DFT results

amorphous gallium-zinc oxide (1:1 Ga:Zn), O atom (bonded to 2 Ga and 1 Zn; 2.85 Å from the defect) at an O vacancy (charge +2; the missing O was bonded to 2 Ga and 1 Zn; nearest metals Ga at 1.7 Å, Ga at 2.0 Å, Zn at 2.3 Å, Ga at 2.6 Å and Ga at 2.7 Å) | LAK on r2SCAN geometries (remark: such values missed their lab check; a learned potential made the glass) | quadrupole coupling C_Q of ¹⁷O 5.50 MHz
In-As bond breaking by HCl(aq) in InAs modeled as an InCl2(H2O)-AsH2 cluster, via initial addition of the incoming ligand to the metal, 1 M etchant as a preformed complex, 3 added explicit waters | r2SCAN-D4/SMD//B3LYP-D4 (remark: this method missed its lab check; includes the metal's uptake of water; the metal may hold too few waters) | Gibbs energy of the product complex relative to the separated reactants (25 °C) -6.5 kJ/mol
amorphous phase of In-Ga-Zn-O with 10:1:1 cation stoichiometry, O atom (neighbours In at 2.14 Å (which has 5 O), In at 2.15 Å (5 O), In at 2.26 Å (6 O), In at 2.40 Å (5 O); 2.37 Å from the defect) at an O vacancy (charge +2; the missing O was bonded to 4 In; nearest metals In at 2.1 Å, In at 2.2 Å, In at 2.5 Å, In at 2.6 Å and Zn at 3.4 Å) | LAK with a full core hole on r2SCAN geometries (remark: such values missed their lab check; a learned potential made the glass) | shift of the onset of the O K-edge absorption (relative to the same atom without the defect) -0.54 eV | shift of the centroid of the O K-edge absorption (relative to the same atom without the defect) -0.18 eV
one gallium atom on free-standing monolayer 1H-MoSe2 with oxygen in place of one selenium of the upper face | r2SCAN+rVV10 (remark: not checked against measurements) | barrier to pass through the sheet from where it lands (from above) 3.62 eV | barrier to pass through the sheet from where it lands (from below) 3.06 eV
outward diffusion of B at the Al-terminated γ-TiAl(110) surface, indices of the four-atom cell, 1.5 B atoms/nm², from its most stable site 2.15 to 5 Å deep to that up to 2.15 Å deep | r2SCAN+rVV10 + harmonic transition-state theory on rescaled rev-vdW-DF2 geometries and vibrations (remark: not checked against measurements; the slab may have a lower magnetic state; a whole plane shifted sideways, so it may depend on the slab's size) | log10 of the rate constant in s⁻¹ (200 °C) -9.5 | log10 of the rate constant in s⁻¹ (300 °C) -5.6 | log10 of the rate constant in s⁻¹ (400 °C) -2.8
wurtzite-phase Al0.67Sc0.33N in which arsenic occupies 8.33% of the anion positions, σ = 0, single SQS configuration, Al32Sc16N44As4 | HSE06 (remark: not checked against measurements) | lattice constant a 3.323 Å | lattice constant c 5.128 Å
atomic C adlayer on Rh(100), A = 1.16 nm² | optB88-vdW//rev-vdW-DF2 (remark: the surface itself rearranges; the thin slab's top layer has slid) | mean formation energy per adsorbate (13.8 per nm², against CH4(g) and H2(g)) 1.47 eV | mean formation energy per adsorbate (17.2 per nm², against CH4(g) and H2(g)) 1.62 eV
surface-hydroxylated anatase TiO2(001) (4.7 OH_t/nm²), Ti atom (in C9H24N3Ti; bonded to 3 N, and to O of the surface) of the adsorbed product of the step O-H* + Ti(NEtMe)4 → O-Ti(NEtMe)3* + HNEtMe, adsorption density 0.78 nm⁻² | HSE06 ΔSCF on r2SCAN+rVV10 geometries (remark: its lab check passed, but had no case like this; the real surface's full reconstruction is left out; the product may have lower forms; less sure for a transition metal in a compound) | core-level Ti 2p3/2 binding-energy shift (relative to the substrate's own line) -2.98 eV